Relaxed structures from a DFT study of Mo on Ga's site in GaAl3P4 (P-43m)

They can include metastable forms and reference structures, such as a clean host or a free molecule. Learned potentials proposed many of the starting structures, and made any amorphous part.

A periodic cell (Al18Ga5MoP24, charge +3), relaxed in r2SCAN with forces of up to 0.20 eV/Å left:
48
Lattice="-5.4726 -5.4726 5.4726 -5.4726 5.4726 5.4726 -5.4726 0 -10.9453" pbc="T T T"
P -6.839 1.375 -6.83
Al -8.149 -2.689 -5.523
Ga -5.468 -0.006 -5.457
Al -8.168 2.704 -5.401
P -9.593 -4.112 -4.12
P -6.83 -1.374 -4.095
P -9.572 1.349 -4.106
P -12.276 4.135 -4.132
Al -2.791 -0.052 -2.786
Al -10.993 -2.688 -2.688
Al -8.19 -0.01 -2.729
Al -10.861 2.698 -2.694
Al -5.478 2.723 -2.735
P -6.834 -4.093 -1.375
P -9.553 -1.375 -1.375
P -4.119 -1.36 -1.365
P -12.299 1.373 -1.371
P -6.844 1.369 -1.371
P -9.571 4.118 -1.359
Al -8.21 -2.755 -0.003
Ga -10.909 -0.004 -0.004
Ga -5.503 -0.006 -0.004
Al -8.205 2.72 -0.003
P -9.581 -4.095 1.368
P -12.293 -1.356 1.359
P -6.861 -1.378 1.367
P -9.569 1.371 1.363
P -4.12 1.373 1.366
P -6.842 4.121 1.352
Al -5.422 -2.689 2.681
Al -8.224 -0.01 2.719
Al -10.939 2.722 2.725
Al -5.554 2.699 2.687
Al -13.624 -0.05 2.779
Al -2.78 0.072 2.779
P -6.822 -4.117 4.119
P -9.582 -1.374 4.087
P -4.098 -1.37 4.099
P -6.844 1.348 4.1
P -4.146 4.139 4.129
Ga -10.944 -0.006 5.446
Al -8.246 2.701 5.396
Mo -5.474 -5.453 5.475
Al -8.267 -2.688 5.518
Ga -5.47 0.009 5.468
P -6.844 -1.364 6.84
P -9.578 1.372 6.828
Al -8.161 0.072 8.159

A periodic cell (Al18Ga5MoP24, charge +1, atomic moments summing to 1.7 μB), relaxed in r2SCAN with forces of up to 0.16 eV/Å left:
48
Lattice="-5.4726 -5.4726 5.4726 -5.4726 5.4726 5.4726 -5.4726 0 -10.9453" pbc="T T T"
P -6.837 1.372 -6.839
Al -8.178 -2.707 -5.5
Ga -5.468 -0.005 -5.472
Al -8.189 2.721 -5.443
P -9.558 -4.085 -4.09
P -6.835 -1.367 -4.101
P -9.571 1.36 -4.104
Al -2.762 -0.023 -2.766
Al -10.964 -2.707 -2.714
Al -8.2 -0.001 -2.735
Al -10.91 2.72 -2.72
Al -5.473 2.73 -2.735
P -6.837 -4.096 -1.369
P -9.564 -1.366 -1.37
P -4.109 -1.37 -1.377
P -12.307 1.371 -1.37
P -6.839 1.368 -1.37
P -9.57 4.106 -1.367
Al -8.207 -2.741 -0.004
Ga -10.934 -0.003 -0.001
Ga -5.477 -0.004 -0.007
Al -8.207 2.73 -0.004
P -9.578 -4.097 1.362
P -12.303 -1.368 1.369
P -6.849 -1.367 1.362
P -1.384 -1.383 1.382
P -9.573 1.369 1.363
P -4.109 1.372 1.365
P -6.845 4.107 1.359
Al -5.451 -2.708 2.707
Al -8.213 -0.002 2.727
Al -10.943 2.73 2.727
Al -5.506 2.722 2.714
Al -13.652 -0.023 2.758
Al -2.757 0.032 2.757
P -6.858 -4.086 4.085
P -9.578 -1.367 4.092
P -4.103 -1.366 4.1
P -6.843 1.359 4.098
Al -8.226 2.718 5.438
Mo -5.474 -5.463 5.474
Al -8.236 -2.707 5.493
Ga -10.946 -0.006 5.463
Ga -5.471 0.007 5.469
P -6.841 -1.362 6.839
P -9.581 1.371 6.834
Al -8.187 0.034 8.183
P -9.564 -1.378 9.562

A periodic cell (Al18Ga5MoP24, charge -1), relaxed in r2SCAN with forces of up to 0.12 eV/Å left:
48
Lattice="-5.4726 -5.4726 5.4726 -5.4726 5.4726 5.4726 -5.4726 0 -10.9453" pbc="T T T"
P -6.846 1.353 -6.858
Al -8.217 -2.74 -5.475
Ga -5.475 -0.011 -5.496
Al -8.214 2.722 -5.5
P -9.584 -4.111 -4.113
P -6.844 -1.369 -4.115
P -9.582 1.362 -4.112
P -4.116 1.364 -4.123
Al -2.75 0.002 -2.75
Al -10.945 -2.742 -2.747
Al -5.484 -2.743 -2.743
Al -8.218 -0.005 -2.749
Al -10.972 2.721 -2.746
Al -5.484 2.73 -2.749
P -6.849 -4.109 -1.368
P -9.583 -1.368 -1.372
P -4.108 -1.387 -1.386
P -12.323 1.354 -1.368
P -6.851 1.364 -1.379
P -9.58 4.088 -1.387
Al -8.219 -2.74 -0.009
Ga -10.96 -0.013 0.001
Ga -5.475 -0.014 -0.019
Al -8.221 2.732 -0.009
P -12.33 -1.384 1.369
P -6.855 -1.367 1.355
P -1.39 -1.379 1.367
P -9.586 1.363 1.364
P -4.115 1.355 1.35
P -6.86 4.089 1.364
Al -5.496 -2.742 2.73
Al -13.69 0.005 2.73
Al -8.219 -0.006 2.734
Al -2.757 -0.019 2.732
Al -5.47 2.723 2.726
P -6.861 -4.112 4.094
P -9.595 -1.371 4.095
P -4.121 -1.38 4.101
P -6.854 1.361 4.096
P -4.105 4.094 4.088
Al -8.22 -2.739 5.456
Ga -10.959 -0.01 5.477
Ga -5.48 -0.007 5.464
Al -8.223 2.72 5.483
Mo -5.483 5.466 5.463
P -6.844 -1.377 6.827
P -9.593 1.355 6.843
Al -8.209 -0.017 8.195

A periodic cell (Al18Ga5MoP24, charge -1, atomic moments summing to 1.4 μB), relaxed in r2SCAN with forces of up to 0.13 eV/Å left:
48
Lattice="-5.4726 -5.4726 5.4726 -5.4726 5.4726 5.4726 -5.4726 0 -10.9453" pbc="T T T"
P -6.826 1.356 -6.865
Al -8.18 -2.727 -5.48
Ga -5.451 0.009 -5.494
Al -8.178 2.731 -5.501
Mo -10.952 5.426 -5.461
P -9.542 -4.095 -4.136
P -6.821 -1.344 -4.117
P -9.566 1.382 -4.118
Al -10.927 -2.75 -2.759
Al -8.207 0.012 -2.753
Al -5.476 -2.73 -2.748
Al -13.653 -0.002 -2.746
Al -2.744 0.013 -2.722
Al -10.95 2.743 -2.749
P -6.843 -4.093 -1.373
P -14.989 -1.367 -1.395
P -9.566 -1.364 -1.379
P -4.114 -1.374 -1.374
P -12.298 1.369 -1.375
P -6.843 1.373 -1.37
P -9.558 4.106 -1.39
Al -8.205 -2.726 -0.004
Ga -10.94 -0.003 -0.008
Ga -5.473 -0.001 0
Al -8.208 2.744 -0.003
P -9.57 -4.091 1.366
P -12.301 -1.374 1.368
P -6.844 -1.364 1.37
P -1.445 -1.386 1.4
P -9.572 1.371 1.364
P -4.118 1.374 1.369
P -6.858 4.107 1.381
Al -10.94 -2.73 2.739
Al -13.67 0.013 2.715
Al -8.204 0.011 2.744
Al -2.765 0 2.741
Al -5.466 2.748 2.746
Al -5.482 -2.75 2.752
P -6.863 -4.101 4.125
P -4.11 -1.374 4.11
P -9.588 -1.35 4.106
P -6.85 1.382 4.113
Al -8.227 -2.73 5.469
Ga -10.961 0.001 5.482
Ga -5.471 -0.004 5.469
Al -8.245 2.724 5.492
P -6.831 -1.373 6.829
P -9.594 1.349 6.858

A periodic cell (Al18Ga5MoP24, charge -3), relaxed in r2SCAN with forces of up to 0.14 eV/Å left:
48
Lattice="-5.4726 -5.4726 5.4726 -5.4726 5.4726 5.4726 -5.4726 0 -10.9453" pbc="T T T"
P -6.846 1.347 -6.876
Al -8.236 -2.769 -5.471
Ga -5.471 -0.007 -5.497
Al -8.199 2.73 -5.523
P -9.593 -4.15 -4.164
P -6.85 -1.362 -4.128
P -9.576 1.387 -4.119
Al -10.931 -2.782 -2.796
Al -5.492 -2.725 -2.752
Al -8.223 0.002 -2.758
Al -10.98 2.73 -2.752
Al -13.67 -0.004 -2.743
Al -2.75 0.023 -2.718
P -6.846 -4.103 -1.37
P -15.004 -1.353 -1.4
P -9.585 -1.378 -1.388
P -4.121 -1.386 -1.383
P -12.316 1.357 -1.37
P -6.853 1.37 -1.384
P -9.572 4.099 -1.4
Al -8.212 -2.711 -0.012
Ga -10.949 -0.018 -0.009
Ga -5.482 -0.018 -0.011
Al -8.221 2.748 -0.014
P -9.582 -4.096 1.348
P -12.316 -1.382 1.366
P -6.838 -1.38 1.367
P -1.459 -1.387 1.405
P -9.581 1.365 1.363
P -4.128 1.365 1.359
P -6.875 4.099 1.376
Al -10.947 -2.724 2.725
Al -13.684 0.028 2.702
Al -8.206 -0.008 2.736
Al -2.772 -0.002 2.724
Al -5.46 2.749 2.747
Al -5.496 -2.778 2.781
P -6.841 -4.15 4.138
P -9.582 -1.369 4.099
P -4.123 -1.376 4.112
P -6.867 1.386 4.107
Al -8.198 -2.767 5.448
Ga -10.961 -0.024 5.474
Ga -5.484 0.001 5.462
Al -8.249 2.724 5.501
Mo -5.508 5.375 5.486
P -6.84 -1.376 6.817
P -9.6 1.341 6.859

A periodic cell (Al18Ga5MoP24, charge -3, atomic moments summing to 0.7 μB), relaxed in r2SCAN:
48
Lattice="-5.4726 -5.4726 5.4726 -5.4726 5.4726 5.4726 -5.4726 0 -10.9453" pbc="T T T"
P -6.852 1.365 -6.858
Al -8.221 -2.768 -5.459
Ga -5.473 0.014 -5.498
Al -8.21 2.765 -5.509
P -9.568 -4.141 -4.11
P -12.296 -1.391 -4.12
P -6.842 -1.355 -4.118
P -9.579 1.392 -4.116
Al -10.915 -2.765 -2.76
Al -8.217 0.021 -2.76
Al -5.48 -2.726 -2.74
Al -13.654 -0.028 -2.747
Al -2.733 0.028 -2.74
Al -10.967 2.76 -2.744
P -6.833 -4.089 -1.355
P -9.566 -1.357 -1.378
P -4.101 -1.369 -1.389
P -12.303 1.355 -1.37
P -6.843 1.382 -1.376
P -9.562 4.107 -1.375
Al -8.204 -2.718 0
Ga -10.945 -0.008 0.003
Ga -5.466 0.002 -0.01
Al -8.209 2.743 -0.001
P -9.584 -4.089 1.349
P -12.313 -1.371 1.383
P -6.84 -1.353 1.372
P -1.411 -1.358 1.403
P -9.576 1.38 1.373
P -4.109 1.361 1.368
P -6.854 4.108 1.367
Al -10.936 -2.726 2.733
Al -13.681 0.027 2.73
Al -8.195 0.026 2.75
Al -2.758 -0.027 2.741
Al -5.448 2.764 2.742
Al -5.49 -2.767 2.75
P -6.845 -4.137 4.096
P -9.57 -1.354 4.104
P -4.115 -1.391 4.114
P -6.837 1.393 4.115
Al -8.192 -2.764 5.448
Ga -10.942 0.009 5.485
Ga -5.47 -0.019 5.47
Al -8.214 2.758 5.501
Mo -5.482 5.434 5.477
P -9.566 1.358 6.85
P -9.543 -1.337 9.544

A periodic cell (Al18Ga5MoP24, charge -2, atomic moments summing to 0.4 μB), relaxed in r2SCAN:
48
Lattice="-5.4726 -5.4726 5.4726 -5.4726 5.4726 5.4726 -5.4726 0 -10.9453" pbc="T T T"
P -6.846 1.353 -6.871
Al -8.226 -2.761 -5.471
Ga -5.474 -0.003 -5.502
Al -8.205 2.73 -5.517
P -9.588 -4.134 -4.146
P -6.846 -1.363 -4.125
P -9.583 1.379 -4.121
P -4.113 1.369 -4.121
Al -10.934 -2.767 -2.779
Al -8.226 0 -2.761
Al -10.979 2.733 -2.751
Al -5.49 -2.736 -2.75
Al -2.748 0.02 -2.729
Al -5.478 2.737 -2.745
P -6.85 -4.106 -1.37
P -15.015 -1.364 -1.401
P -9.584 -1.374 -1.381
P -4.12 -1.384 -1.387
P -12.316 1.356 -1.371
P -6.856 1.365 -1.383
P -9.571 4.095 -1.394
Al -8.216 -2.729 -0.009
Ga -10.954 -0.013 -0.005
Ga -5.479 -0.009 -0.012
Al -8.22 2.739 -0.01
P -12.32 -1.384 1.368
P -6.848 -1.372 1.362
P -1.439 -1.383 1.392
P -9.581 1.363 1.366
P -4.123 1.362 1.357
P -6.869 4.096 1.373
Al -13.69 0.021 2.709
Al -8.208 0 2.742
Al -2.769 -0.015 2.729
Al -5.462 2.739 2.74
Al -5.499 -2.767 2.76
P -6.847 -4.134 4.122
P -9.589 -1.367 4.1
P -4.121 -1.382 4.107
P -6.857 1.378 4.109
Al -8.208 -2.759 5.449
Ga -10.96 -0.01 5.48
Ga -5.48 -0.013 5.463
Al -8.242 2.726 5.497
Mo -5.495 5.402 5.475
P -6.841 -1.38 6.819
P -9.597 1.347 6.854
Al -8.198 -0.017 8.198

A periodic cell (Al18Ga5MoP24, charge -2, atomic moments summing to 1.9 μB), relaxed in r2SCAN:
48
Lattice="-5.4726 -5.4726 5.4726 -5.4726 5.4726 5.4726 -5.4726 0 -10.9453" pbc="T T T"
P -6.862 1.354 -6.859
Al -8.221 -2.773 -5.473
Ga -5.489 -0.002 -5.506
Al -8.221 2.755 -5.511
P -9.538 -4.131 -4.08
P -6.851 -1.367 -4.123
P -9.585 1.38 -4.116
P -4.13 1.37 -4.136
Al -10.933 -2.776 -2.755
Al -8.226 0.004 -2.76
Al -2.758 0.003 -2.761
Al -5.494 -2.737 -2.744
Al -10.976 2.743 -2.743
Al -5.476 2.735 -2.749
P -6.838 -4.105 -1.353
P -9.582 -1.369 -1.38
P -4.114 -1.381 -1.392
P -12.314 1.339 -1.375
P -6.853 1.37 -1.382
P -9.576 4.091 -1.378
Al -8.217 -2.731 -0.007
Ga -10.954 -0.017 -0.001
Ga -5.477 -0.009 -0.016
Mo -0.032 -0.009 0.002
Al -8.22 2.731 -0.007
P -12.325 -1.38 1.375
P -6.851 -1.363 1.359
P -1.428 -1.383 1.414
P -9.587 1.369 1.369
P -4.12 1.351 1.359
P -6.863 4.091 1.361
Al -5.494 -2.771 2.728
Al -13.683 0.004 2.74
Al -8.21 0.006 2.741
Al -2.768 -0.032 2.737
Al -5.457 2.753 2.734
P -6.894 -4.121 4.04
P -9.586 -1.37 4.099
P -4.127 -1.397 4.106
P -6.851 1.38 4.1
Al -8.212 -2.77 5.447
Ga -10.95 -0.009 5.483
Ga -5.48 -0.017 5.464
Al -8.223 2.745 5.49
P -6.835 -1.397 6.821
P -9.578 1.345 6.838
Al -8.198 -0.036 8.192
P -9.554 -1.353 9.537

A periodic cell (Al18Ga5MoP24, atomic moments summing to 0.8 μB), relaxed in r2SCAN with forces of up to 0.15 eV/Å left:
48
Lattice="-5.4726 -5.4726 5.4726 -5.4726 5.4726 5.4726 -5.4726 0 -10.9453" pbc="T T T"
P -6.829 1.363 -6.847
P -9.569 4.085 -6.846
Al -8.186 -2.713 -5.483
Ga -5.459 0.001 -5.478
Al -8.192 2.721 -5.471
P -9.561 -4.084 -4.104
P -6.83 -1.357 -4.105
P -9.572 1.365 -4.105
Al -10.946 -2.72 -2.727
Al -8.203 0.005 -2.74
Al -2.743 -0.007 -2.747
Al -10.936 2.725 -2.727
P -6.844 -4.095 -1.372
P -9.567 -1.36 -1.37
P -4.104 -1.374 -1.377
P -12.312 1.366 -1.366
P -6.837 1.371 -1.37
P -9.568 4.103 -1.372
Al -8.207 -2.732 -0.004
Ga -10.943 -0.005 0
Ga -5.47 -0.004 -0.008
Al -8.207 2.737 -0.003
P -9.57 -4.095 1.365
P -12.311 -1.373 1.37
P -6.846 -1.361 1.361
P -9.577 1.371 1.363
P -4.104 1.368 1.36
P -6.846 4.104 1.365
Al -10.944 -2.735 2.735
Al -5.47 -2.72 2.721
Al -13.672 -0.007 2.74
Al -8.211 0.004 2.732
Al -2.74 0.011 2.739
Al -10.944 2.737 2.729
Al -5.48 2.726 2.722
P -6.855 -4.084 4.099
P -9.584 -1.358 4.096
P -4.099 -1.365 4.097
P -6.844 1.365 4.1
Mo -5.473 -5.465 5.471
Al -8.228 -2.712 5.476
Ga -10.953 -0.001 5.469
Ga -5.471 0.001 5.469
Al -8.223 2.72 5.466
P -6.843 -1.363 6.843
P -9.588 1.363 6.842
P -6.849 4.084 6.843
Al -8.203 0.012 8.2

A periodic cell (Al18Ga5MoP24, atomic moments summing to 2.2 μB), relaxed in r2SCAN with forces of up to 0.13 eV/Å left:
48
Lattice="-5.4726 -5.4726 5.4726 -5.4726 5.4726 5.4726 -5.4726 0 -10.9453" pbc="T T T"
P -6.829 1.36 -6.858
P -9.592 -1.377 -6.824
Al -8.173 -2.722 -5.492
Ga -5.458 0 -5.488
Al -8.168 2.732 -5.48
Mo -10.95 5.406 -5.466
P -9.534 -4.095 -4.125
P -6.829 -1.353 -4.112
P -9.566 1.385 -4.12
Al -10.941 -2.743 -2.753
Al -13.625 0.016 -2.775
Al -8.207 0.01 -2.75
Al -2.765 0 -2.736
Al -10.93 2.748 -2.746
P -6.837 -4.096 -1.367
P -14.952 -1.367 -1.425
P -9.564 -1.37 -1.384
P -4.123 -1.371 -1.372
P -12.291 1.377 -1.383
P -6.845 1.37 -1.37
P -9.557 4.112 -1.385
Al -8.206 -2.731 -0.004
Ga -10.93 0.001 -0.013
Ga -5.482 0.001 0.004
Al -8.208 2.739 -0.004
P -9.576 -4.094 1.361
P -12.29 -1.37 1.365
P -6.847 -1.369 1.375
P -1.476 -1.381 1.427
P -9.57 1.369 1.365
P -4.125 1.379 1.378
P -6.86 4.112 1.376
Al -10.939 -2.738 2.74
Al -5.471 -2.742 2.745
Al -13.649 0 2.729
Al -8.205 0.009 2.742
Al -10.95 2.735 2.725
Al -5.487 2.752 2.741
Al -2.792 0.016 2.769
P -6.875 -4.099 4.116
P -9.581 -1.358 4.102
P -6.85 1.385 4.114
Al -8.237 -2.726 5.484
Ga -10.954 -0.006 5.477
Ga -5.472 0.006 5.469
Al -8.252 2.726 5.474
P -6.823 -1.376 6.818
P -9.59 1.354 6.852

A periodic cell (Al18Ga5MoP24, charge +2, atomic moments summing to 0.9 μB), relaxed in r2SCAN with forces of up to 0.18 eV/Å left:
48
Lattice="-5.4726 -5.4726 5.4726 -5.4726 5.4726 5.4726 -5.4726 0 -10.9453" pbc="T T T"
P -6.826 1.365 -6.841
Al -8.15 -2.701 -5.523
Ga -5.457 -0.007 -5.466
Al -8.167 2.708 -5.429
P -9.581 -4.081 -4.129
P -6.83 -1.369 -4.108
P -9.562 1.352 -4.112
P -12.283 4.075 -4.132
Al -2.765 -0.039 -2.776
Al -10.972 -2.701 -2.704
Al -8.188 -0.006 -2.736
Al -10.878 2.707 -2.713
Al -5.469 2.729 -2.738
P -6.838 -4.093 -1.386
P -9.555 -1.371 -1.378
P -4.112 -1.368 -1.381
P -12.296 1.364 -1.381
P -6.835 1.369 -1.376
P -9.563 4.113 -1.37
Al -8.203 -2.745 -0.009
Ga -10.913 -0.001 -0.01
Ga -5.484 -0.007 -0.014
Al -8.201 2.729 -0.012
P -6.841 4.113 1.346
P -9.569 -4.093 1.365
P -12.288 -1.364 1.354
P -6.846 -1.371 1.357
P -9.566 1.372 1.356
P -4.111 1.366 1.359
Al -5.431 -2.702 2.68
Al -8.216 -0.007 2.714
Al -10.939 2.728 2.715
Al -5.526 2.71 2.69
Al -13.637 -0.041 2.752
Al -2.754 0.049 2.753
P -6.82 -4.081 4.11
P -9.575 -1.369 4.087
P -4.088 -1.374 4.086
P -6.84 1.351 4.089
P -4.131 4.082 4.121
Ga -10.948 -0.006 5.443
Al -8.236 2.706 5.407
Mo -5.472 -5.462 5.47
Al -8.253 -2.701 5.501
Ga -5.463 0.009 5.459
P -6.84 -1.368 6.836
P -9.577 1.362 6.822
Al -8.176 0.045 8.17

A periodic cell (Al36Ga11MoP48, charge +1, atomic moments summing to 1.6 μB), relaxed in r2SCAN:
96
Lattice="5.4726 10.9453 5.4726 5.4726 5.4726 -10.9453 -5.4726 10.9453 -5.4726" pbc="T T T"
Al 0.028 13.666 -13.658
P 1.37 15.055 -12.305
Al 2.722 8.233 -10.917
Ga 0.002 10.954 -10.941
Al 2.741 13.684 -10.938
Ga -0.001 16.423 -10.937
Al 2.736 19.152 -10.94
P 4.105 9.591 -9.575
P 1.37 12.321 -9.574
P -1.37 15.054 -9.576
P 4.102 15.056 -9.573
P 1.369 17.79 -9.574
P 4.104 20.524 -9.576
Al 2.712 5.505 -8.187
Al -0.004 8.218 -8.202
Al 5.447 8.232 -8.19
Al -2.715 10.978 -8.232
Al 2.734 10.954 -8.204
Al 0.006 13.691 -8.211
Al 5.467 13.683 -8.213
Al 2.733 16.419 -8.206
Al 5.469 19.152 -8.209
Al 2.735 21.887 -8.21
P 4.1 6.849 -6.836
P 1.369 9.582 -6.842
P 6.845 9.576 -6.84
P -1.364 12.322 -6.845
P 4.102 12.322 -6.844
P 1.371 15.051 -6.839
P 6.831 15.057 -6.842
P 4.098 17.794 -6.844
P 1.366 20.526 -6.842
P 6.842 20.519 -6.843
P 4.099 23.262 -6.845
Al 2.743 2.746 -5.475
Ga 0.004 5.481 -5.47
Al 2.733 8.218 -5.466
Ga 5.466 10.947 -5.475
Ga 0.007 10.951 -5.473
Al -2.717 13.705 -5.497
Al 2.736 13.683 -5.47
Al 8.187 13.665 -5.501
Ga -0.003 16.42 -5.479
Ga 5.462 16.425 -5.472
Al 2.729 19.156 -5.476
Al -2.714 8.194 -5.444
P 1.371 6.848 -4.102
P -1.36 9.583 -4.102
P 4.106 9.578 -4.102
P -4.102 12.324 -4.102
P 1.371 12.318 -4.103
P 6.844 12.316 -4.105
P -1.367 15.05 -4.1
P 9.565 15.044 -4.091
P 4.104 15.054 -4.106
P 1.367 17.789 -4.101
P 6.833 17.796 -4.104
P 4.098 20.522 -4.107
Al 0.028 2.76 -2.75
Al -0.029 19.139 -2.758
Al -2.729 5.471 -2.729
Al 2.741 5.481 -2.738
Al 0.007 8.212 -2.73
Al 5.474 8.211 -2.736
Al -2.714 10.928 -2.714
Al 2.738 10.946 -2.74
Al 0.005 13.68 -2.736
Al 5.468 13.683 -2.743
Al 2.734 16.415 -2.737
P 1.37 4.118 -1.368
P 4.102 6.85 -1.37
P -1.371 6.851 -1.371
P 1.371 9.583 -1.371
P -1.369 12.323 -1.369
P 4.101 12.32 -1.374
P 6.838 15.049 -1.373
P 1.369 15.051 -1.369
P -1.373 17.782 -1.373
P 4.099 17.789 -1.372
P 1.379 20.517 -1.38
Ga 0 5.487 0.001
Al 2.731 8.21 -0.006
Ga -0.001 10.942 0
Ga 5.473 10.953 -0.01
Al 2.735 13.679 -0.003
Ga -0.001 16.412 0
Mo 0.005 21.876 0.006
P 1.37 6.849 1.371
P 4.103 9.584 1.358
P 1.37 12.318 1.37
P 6.841 12.323 1.361
P 4.102 15.046 1.369
P 1.371 17.781 1.371
Al 2.728 5.469 2.729
Al 2.718 10.925 2.719
P 4.109 12.315 4.109

A periodic cell (Al36Ga11MoP48, charge -1), relaxed in r2SCAN:
96
Lattice="5.4726 10.9453 5.4726 5.4726 5.4726 -10.9453 -5.4726 10.9453 -5.4726" pbc="T T T"
P 1.366 15.047 -12.318
Al 2.73 13.683 -10.95
Ga -0.003 16.417 -10.953
Al 2.736 19.157 -10.945
P 4.103 9.572 -9.577
P 1.372 12.312 -9.578
P -1.369 15.047 -9.578
P 4.105 15.044 -9.579
P 1.37 17.787 -9.575
P 4.104 20.524 -9.576
Al 5.484 8.202 -8.207
Al 2.738 10.935 -8.215
Al -0.004 13.672 -8.211
Al 5.477 13.682 -8.202
Al 2.739 16.412 -8.212
Al 5.475 19.154 -8.21
Al 2.736 21.89 -8.205
Al 5.453 24.627 -8.216
P 4.096 6.841 -6.847
P 1.368 9.574 -6.843
P 6.839 9.584 -6.836
P -1.375 12.315 -6.849
P 4.097 12.314 -6.845
P 1.368 15.045 -6.848
P 6.847 15.044 -6.839
P 4.102 17.785 -6.846
P 1.367 20.521 -6.841
P 6.836 20.527 -6.843
P 4.097 23.259 -6.836
Al 2.734 8.199 -5.477
Ga -0.008 10.944 -5.476
Ga 5.471 10.947 -5.467
Al -2.735 13.676 -5.461
Al 2.736 13.681 -5.473
Al 8.217 13.679 -5.452
Ga 0.006 16.42 -5.474
Ga 5.481 16.416 -5.473
Al 2.743 19.155 -5.472
Al 8.205 19.15 -5.483
Ga 5.469 21.889 -5.476
P 1.367 6.84 -4.101
P -1.372 9.576 -4.105
P 4.097 9.573 -4.105
P -4.102 12.311 -4.102
P 1.369 12.315 -4.103
P 6.834 12.31 -4.095
P 4.104 15.048 -4.105
P -1.363 15.056 -4.107
P 9.592 15.058 -4.116
P 1.377 17.784 -4.111
P 6.847 17.783 -4.101
P 4.115 20.519 -4.109
Al 2.731 5.462 -2.735
Al -0.005 8.21 -2.742
Al 5.471 8.208 -2.737
Al 2.733 10.94 -2.735
Al -2.738 10.955 -2.737
Al 0 13.685 -2.736
Al 5.473 13.682 -2.729
Al -2.733 16.417 -2.733
Al 2.739 16.418 -2.736
Al 8.212 16.393 -2.74
Al 5.478 19.145 -2.742
Al 0.02 19.152 -2.727
Al 2.732 21.866 -2.733
P 1.368 4.099 -1.371
P -1.373 6.844 -1.373
P 4.1 6.841 -1.375
P 1.367 9.571 -1.367
P -1.367 12.32 -1.367
P 4.098 12.312 -1.371
P 6.836 15.046 -1.356
P 1.369 15.052 -1.367
P -1.374 17.789 -1.374
P 4.108 17.786 -1.375
P 1.357 20.53 -1.352
Mo -0.004 0.018 -0.003
Ga -0.001 5.467 -0.002
Al 2.743 8.209 0.005
Ga -0.001 10.948 -0.001
Ga 5.471 10.944 0.009
Al 2.736 13.681 0.003
Al 8.202 13.673 0.007
Ga 0 16.429 0.001
Ga 5.469 16.417 -0.003
Al 2.73 19.155 -0.017
P 1.369 6.842 1.37
P 4.106 9.57 1.373
P 1.364 12.315 1.364
P 6.843 12.31 1.374
P 4.102 15.054 1.363
P 1.373 17.79 1.373
Al 2.736 10.951 2.736
Al 5.461 13.677 2.733
Al 2.731 16.413 2.732
P 4.096 12.314 4.098

A periodic cell (Al36Ga11MoP48, atomic moments summing to 2.2 μB), relaxed in r2SCAN:
96
Lattice="5.4726 10.9453 5.4726 5.4726 5.4726 -10.9453 -5.4726 10.9453 -5.4726" pbc="T T T"
Al 0.016 13.684 -13.672
P 1.375 15.049 -12.301
P 4.101 23.273 -12.313
Ga -0.011 10.96 -10.946
Al 2.74 13.674 -10.943
Ga 0 16.418 -10.943
Al 2.738 19.153 -10.944
Ga 5.471 21.895 -10.944
P 4.104 9.565 -9.579
P 1.373 12.312 -9.575
P 6.843 12.309 -9.573
P -1.366 15.044 -9.575
P 4.103 15.046 -9.578
P 1.371 17.787 -9.575
P 4.098 20.528 -9.577
Al -0.004 8.213 -8.207
Al 5.48 8.201 -8.209
Al 2.739 10.936 -8.211
Al -2.731 10.953 -8.21
Al 0.009 13.682 -8.207
Al 5.466 13.674 -8.211
Al 2.737 16.414 -8.21
Al 8.165 16.411 -8.246
Al 0.002 19.153 -8.21
Al 5.464 19.155 -8.213
Al 2.735 21.895 -8.208
P 9.481 17.834 -6.928
P 4.103 6.84 -6.847
P 1.374 9.572 -6.842
P 6.844 9.576 -6.844
P -1.361 12.316 -6.842
P 4.098 12.311 -6.844
P 1.372 15.052 -6.836
P 6.828 15.05 -6.849
P 4.095 17.792 -6.842
P 1.367 20.524 -6.843
P 6.822 20.535 -6.845
P 4.097 23.27 -6.843
Al 2.735 2.742 -5.476
Ga 0.002 5.484 -5.479
Al -2.713 8.208 -5.452
Al 2.742 8.205 -5.472
Ga 0.011 10.943 -5.471
Ga 5.472 10.944 -5.474
Al -2.728 13.674 -5.467
Al 2.738 13.681 -5.469
Al 8.199 13.691 -5.476
Ga 0.001 16.422 -5.469
Ga 5.465 16.42 -5.475
Mo 10.898 16.472 -5.505
Al 2.732 19.16 -5.47
Al 8.178 19.172 -5.476
P 1.379 6.838 -4.101
P -1.344 9.575 -4.092
P 4.106 9.575 -4.103
P -4.059 12.277 -4.066
P 1.375 12.314 -4.1
P 6.839 12.317 -4.104
P -1.367 15.049 -4.101
P 9.58 15.042 -4.086
P 4.102 15.052 -4.103
P 1.367 17.797 -4.097
P 6.831 17.794 -4.106
P 4.099 20.526 -4.103
Al 2.741 5.463 -2.734
Al 0.015 8.2 -2.728
Al -2.7 10.926 -2.705
Al 2.74 10.941 -2.734
Al 0.007 13.682 -2.733
Al 5.47 13.682 -2.738
Al -2.731 16.419 -2.732
Al 2.737 16.422 -2.734
Al 8.195 16.425 -2.736
Al -0.004 19.171 -2.731
P 1.371 4.096 -1.366
P -1.367 6.835 -1.37
P 4.104 6.842 -1.371
P 1.376 9.575 -1.364
P -1.357 12.321 -1.361
P 4.102 12.317 -1.37
P 1.37 15.056 -1.369
P 6.836 15.052 -1.372
P 4.105 17.792 -1.374
P 1.39 20.52 -1.341
Ga 0.001 5.466 0.002
Al 2.739 8.203 0.003
Ga -0.005 10.944 -0.005
Ga 5.473 10.948 -0.001
Al 2.734 13.683 -0.001
P 1.346 12.32 1.347
P 4.098 9.583 1.364
P 6.843 12.319 1.366
P 4.104 15.059 1.359
P 1.371 17.79 1.37
Al 5.472 13.698 2.714
Al 2.734 16.417 2.735
